Calculated properties

compound; space group; theory; calculated Eg (G0W0, no excitonic correction) [eV]
karrooite (magnesium dititanate); Cmcm; G0W0@r2SCAN, before the exciton; 4.92